amorphous Al<sub>2</sub>O<sub>3</sub> surface with an OH density of 7.2 nm⁻², acetic acid adsorbed, in-plane cell area 1.11 nm², pressure of the gas 10 Pa / transition-state theory on optB88-vdW//r²SCAN+rVV10 (remark: not checked against measurements; includes a surface proton's move; one patch of a glass that a learned potential made; the slab has a lower form) / log10 of the equilibrium fractional coverage by the intact molecule at 250 °C, ignoring reactions: -0.9
α-cristobalite SiO2(101) with 4.9 single silanols per nm², aniline adsorbed, 1.63 nm² cell, gas at 10 Pa / transition-state theory on HSE06-D3(BJ)//r²SCAN+rVV10 (remark: not checked against measurements) / log10 of the equilibrium fractional coverage by the intact molecule at 250 °C, ignoring reactions: -5.3
clean (100)-oriented TiN surface, tricarbonyl(trimethylenemethane)ruthenium adsorbed on a full inhibitor layer of butylphosphonic acid (bound by BuPO3H2 → PC4H10O3* + ½ H2; 5.6 per nm²), in-plane cell area 1.78 nm², pressure of the gas 10 Pa / transition-state theory on r²SCAN+rVV10 (remark: not checked against measurements; its electronic state is in doubt; with estimated vibrations) / log10 of the equilibrium fractional coverage by the intact molecule at 250 °C, ignoring reactions: -11.0
clean Ru(0001), bis(ethylcyclopentadienyl)ruthenium adsorbed on a full inhibitor layer of methanesulfonic acid (bound by MeSO3H → CH3SO3* + ½ H2; 5.7 per nm²), in-plane cell area 1.57 nm², pressure of the gas 10 Pa / transition-state theory on rev-vdW-DF2//r²SCAN+rVV10 (remark: not checked against measurements; the reference layer relaxed to a lower form; with estimated vibrations) / log10 of the equilibrium fractional coverage by the intact molecule at 250 °C, ignoring reactions: -8.6